First-principles data

According to PET-OMAD-S (machine-learned potential), Al2La3Sn2 (space group No. 71) has a formation energy of -0.6 eV/atom.
According to r2SCAN, Ta2RuNiSi2 (space group R3m) has a formation energy of -0.5 eV/atom.
According to PBEsol, BaS8Ti4 (space group No. 166) has a formation energy of -1.6 eV/atom.
According to rMS-RPBEl, Hf5Ru4Zn (space group No. 123) (remark: doubtful: it includes the strain energy of another functional's geometry) has a formation energy of -0.7 eV/atom.
According to LDA, BrCl4Cs2HfI (space group No. 107) (remark: doubtful: it includes the strain energy of another functional's geometry) has a formation energy of -2.1 eV/atom.
At the LDA level, Ir2RhTe6 (space group No. 12) (remark: doubtful: it includes the strain energy of another functional's geometry) shows a formation energy of -0.3 eV/atom.
At the AM05 level, Au2InLa (space group No. 194) (remark: doubtful: it includes the strain energy of another functional's geometry) shows a formation energy of -0.7 eV/atom.
According to MACE-MPA-0 (machine-learned potential), MnNiRh4Se12 (space group No. 2) has a formation energy of -0.4 eV/atom.
At the MACE-MPA-0+D3(BJ) (machine-learned potential) level, Sr8N4O (space group F-43m) shows a formation energy of -1.0 eV/atom.
At the PBEsol level, ordered Sc0.75In0.25N (space group No. 15) shows a formation energy of -1.5 eV/atom.
According to r2SCAN, Sc6AlN7 (space group R-3m) has a formation energy of -2.1 eV/atom.
According to PBEsol, BaO4PbV (space group No. 63) has a formation energy of -2.2 eV/atom.
At the HSE06+D3(BJ) level, Hf2TaS4Se2 (space group P-3m1) shows a formation energy of -1.5 eV/atom.
According to r2SCAN, GePdSe (space group No. 29) has a formation energy of -0.4 eV/atom.
At the SG4 level, ordered In0.2Ga0.8P0.4Sb0.6 (space group No. 160) (remark: doubtful: it includes the strain energy of another functional's geometry) shows a formation energy of -0.1 eV/atom.
According to PET-MAD-S 1.6 (machine-learned potential), Ir9ScTi2 (space group No. 123) has a formation energy of -0.8 eV/atom.
According to LDA, Al5As6Ga3In4P6 (space group No. 1) (remark: doubtful: it includes the strain energy of another functional's geometry) has a formation energy of -0.4 eV/atom.
At the optPBE-vdW level, Ba2Cu4Zn5 (space group No. 12) (remark: doubtful: it includes the strain energy of another functional's geometry) shows a formation energy of -0.1 eV/atom.
According to PET-OMAD-S (machine-learned potential), C4HfTa4 (space group No. 87) has a formation energy of -0.8 eV/atom.
According to LDA, Ag3W5 (space group No. 71) (remark: doubtful: it includes the strain energy of another functional's geometry) has a formation energy of 0.6 eV/atom.
According to r2SCAN, CuHg2InSe4 (space group No. 8) has a formation energy of -0.4 eV/atom.
According to MS-PBEl, Cu2Ti (space group No. 63) (remark: doubtful: it includes the strain energy of another functional's geometry) has a formation energy of -0.1 eV/atom.
According to PBEsol, Pt2RhZn (space group No. 166) has a formation energy of -0.2 eV/atom.
According to PBEsol, AlCo2Zr2 (space group No. 71) has a formation energy of -0.5 eV/atom.